First-principles data

Compound & Symmetry & System & Functional & Remark & Result \\
\hline
In2Al2PAs3 & Pmm2 & - & PBEsol & - & Voigt–Reuss–Hill shear modulus 33.73 GPa; Young's modulus E in the Hill approximation 86.63 GPa; VRH Poisson's ratio 0.284; empirical-model Hv 5.094 GPa; longitudinal sound velocity v$_l$ (polycrystalline) 4.966 km/s; S-wave velocity of the polycrystalline material 2.728 km/s \\
B$_2$S$_2$Te & P-3m1, #164 & - & LDA & - & density of states N(E) averaged over approximately E$_F$ ± 0.2 eV 0.290 states/eV per atom \\
intermetallic WAl$_5$ & P6$_3$22, #182 & gallium-for-aluminum substitution (Ga$_{Al}$) (site 2 of 3), substituted fraction x = 1/30 & PBE & - & substitutional energy 0.29 eV \\
Sr$_2$NCl & R-3m, #166 & carbon-for-nitrogen substitution (C$_{N}$), substituted fraction x = 1/7 & TPSS & - & total spin magnetic moment of the cell 1 μB; highest spin magnetic moment among all atomic sites 0.357 μB \\
CsICl$_2$(11-20) surface & R-3m, #166 & slab thickness = 12.0 Å & LDA & - & IP 5.90 eV \\
vacancy-ordered double perovskite Rb$_2$WCl$_6$ & Fm-3m, #225 & neutral rubidium monovacancy (V$_{Rb}$), 36-atom simulation cell, with respect to the elemental phases & r2SCAN & - & E$_f$ 3.08 eV \\
NbFeSb & F-43m & - & SevenNet-0 (machine-learned potential) & - & volume per atom 17.8 A^3/atom \\
Cs$_2$NaScF$_6$ (cesium sodium scandium fluoride) & Fm-3m, #225 & (110) surface, slab thickness = 9.1 Å & LDA & - & average nearest-neighbour interatomic distance 2.190 angstrom; height difference between the highest and lowest nuclei in the film 8.633 angstrom; closest atom–atom distance 1.922 angstrom \\
Sn$_2$GeSeTe$_2$ & P3m1, #156 & - & TPSS & - & hole conductivity effective mass (directional harmonic mean) 0.298 m0 \\
ordered Hf$_{0.75}$Zr$_{0.125}$Ti$_{0.125}$N & Cm, #8 & - & optB88-vdW & doubtful: it includes the strain energy of another functional's geometry & formation energy from the elements -1.97 eV atom⁻¹ \\
SrSnS$_3$ (strontium tin sulfide) & Pnma, #62 & (010) surface, slab thickness = 3.9 Å & LDA & doubtful: it includes the strain energy of another functional's geometry & surface energy 0.48 J/m² \\
WCrGe2Si2 & Amm2 & - & vdW-DF-C09 & doubtful: it includes the strain energy of another functional's geometry & formation energy from the elements -0.10 eV atom⁻¹ \\
ordered Hf$_{0.8}$Ti$_{0.2}$S$_2$ & C2/m, #12 & - & PBE+D3(BJ) & - & lattice parameter a 30.77 angstrom; unit-cell parameter b 3.559 angstrom; unit-cell edge length c 5.712 angstrom; crystallographic density D$_x$ 5.748 g/cm³; average nearest-neighbour interatomic distance 2.496 angstrom; conventional-cell β 90.04 ° \\
B1 InSe & - & - & r2SCAN & - & volume per atom 25.1 A^3/atom \\
intermetallic PtCuSn$_2$ & Pnnm, #58 & - & MACE-MPA-0 (machine-learned potential) & - & lowest q = 0 optical phonon frequency ν$_{opt}$ (minus sign if imaginary) 43.62 cm-1 \\
tetragonal HfH$_2$(100) surface & - & slab thickness = 3.5 Å & r2SCAN & - & workfunction 2.99 eV \\